{"compound": "Al2InScN4(11-20) surface", "space_group": "P3m1, trigonal", "system": "t_film = 6.6 Å", "method": "PET-OMat-S (machine-learned potential)", "specific surface energy [J/m^2]": 1.36}
{"compound": "MgRuGa", "space_group": "I4mm", "system": "(110) surface, 11.2 Å film", "method": "MS1", "remark": "doubtful: it includes the strain energy of another functional's geometry", "specific surface energy [J/m^2]": 1.62}
{"compound": "GaPdRu2Sc4(11-20) surface", "space_group": "R-3m, rhombohedral", "system": "t_film = 11.4 Å", "method": "HSE06", "remark": "doubtful: it includes the strain energy of another functional's geometry", "specific surface energy [J/m^2]": 1.67}
{"compound": "Sn4Pd2Ir(10-11) surface", "space_group": "R-3m, rhombohedral", "system": "t_film = 10.8 Å", "method": "r2SCAN", "specific surface energy [J/m^2]": 0.92}
{"compound": "AlMoHf6(100) surface", "space_group": "I4/mmm, tetragonal", "system": "t_film = 11.3 Å", "method": "HSE06", "remark": "doubtful: it includes the strain energy of another functional's geometry", "specific surface energy [J/m^2]": 1.85}
{"compound": "MnP-type NiSi", "space_group": "Pnma", "system": "(001) surface, 8.3 Å film", "method": "PBEsol", "specific surface energy [J/m^2]": 2.11}
{"compound": "ZnLiNaO2(100) surface", "space_group": "C2/m, monoclinic", "system": "t_film = 10.5 Å", "method": "r2SCAN", "specific surface energy [J/m^2]": 0.56}
{"compound": "quaternary Heusler CoFeCrGe(110) surface", "space_group": "F-43m, cubic", "system": "t_film = 8.0 Å", "method": "PBEsol", "remark": "doubtful", "specific surface energy [J/m^2]": 2.15}
{"compound": "NiB(001) surface", "space_group": "Cmcm, orthorhombic", "system": "t_film = 5.9 Å", "method": "PBEsol", "specific surface energy [J/m^2]": 2.83}
{"compound": "La2Se3", "space_group": "R-3c", "system": "(0001) surface, 9.8 Å film", "method": "r2SCAN", "specific surface energy [J/m^2]": 0.28}
{"compound": "Cu8Sn", "space_group": "I4/mmm", "system": "(001) surface, 7.4 Å film", "method": "r²SCAN+D3(BJ)", "specific surface energy [J/m^2]": 1.86}
{"compound": "Li3Ba2TaN4", "space_group": "C2/c", "system": "(001) surface, 14.4 Å film", "method": "HSE06", "specific surface energy [J/m^2]": 0.89}
{"compound": "BaPt2GeBi(100) surface", "space_group": "P21/m, monoclinic", "system": "t_film = 14.3 Å", "method": "r²SCAN+SOC", "specific surface energy [J/m^2]": 0.62}
{"compound": "ordered Hf0.8Ti0.2N(001) surface", "space_group": "I4/m, tetragonal", "system": "t_film = 6.7 Å", "method": "PBEsol", "specific surface energy [J/m^2]": 1.60}
{"compound": "Ag3BrI2", "space_group": "Imm2", "system": "(010) surface, 13.5 Å film", "method": "HSEsol", "remark": "doubtful: it includes the strain energy of another functional's geometry", "specific surface energy [J/m^2]": 0.15}
{"compound": "PtBaGe(001) surface", "space_group": "P213, cubic", "system": "t_film = 10.1 Å", "method": "PBEsol", "specific surface energy [J/m^2]": 1.02}